DFT results

Formula	System	Functional	Remark	Electron affinity [eV]
GeSSe	2D sheet	PBEsol	doubtful	5.90
SnS2	sheet, +2% uniaxial strain along a shortest lattice vector	PBE	-	5.40
GeBrI	2D sheet, in-plane εxx = εyy = +1%	HSE06@PBE	doubtful	3.77
SnGeSb₄Te₈	2D sheet	HSE06	doubtful	4.98
CaCdCl₄	2D sheet	PBE+D3(BJ)	-	3.91
SnO	2D sheet, in-plane εxx = εyy = +1.6%	HSE06@PBE	-	2.77
SnCdSe₂	2D sheet, +3% uniaxial strain along the shortest lattice vector, other dimensions fixed	HSE06@PBE	doubtful	4.05
GeBiInTe₄	2D sheet	PBEsol	doubtful	4.19
HfPtS₂Te₂	2D sheet, uniaxially strained in-plane by +3%, normal to a shortest lattice vector, remaining dimensions unchanged	PBEsol	doubtful	3.87
SnAsSe₃	2D sheet, +2.4% in-plane uniaxial strain perpendicular to the shortest lattice vector	PBEsol	-	4.55
HfTiS6	sheet, +2% biaxial strain in its plane	r2SCAN	doubtful	5.18
GaS	sheet, -0.5% uniaxial strain in its plane, at right angles to a shortest lattice vector	r2SCAN	-	3.74
Sn₂ZrTiS₈	2D sheet	PBE	-	6.31
GeSb₂Se₄	2D sheet	LDA	doubtful	5.68
WSSe	2D sheet	PBE	doubtful	4.06
GeO	2D sheet	HSE03	-	3.07
Mo₄Se₇S	2D sheet	PBE0@PBE	doubtful	3.06
Sb₃InSe₂Te₄	2D sheet, +1.5% in-plane uniaxial strain perpendicular to the shortest lattice vector	PBE	doubtful	4.47
SnMgO₂	2D sheet	PBE	doubtful	1.29
GeSb₂SeTe₃	2D sheet, in-plane εxx = εyy = +0.5%	PBEsol	doubtful	4.60
GaTe	2D sheet, at the lattice parameters of GaSe	PBEsol	-	3.66
GeO2	sheet	PBE+SOC	-	5.45
As₄P₃Br₃	2D sheet, uniaxial strain εxx = -1.2%, x ∥ shortest lattice vector	HSE06@PBE	doubtful	4.16
Sb2Te3	sheet, +3% biaxial strain in its plane	PBE+D3(BJ)	-	4.59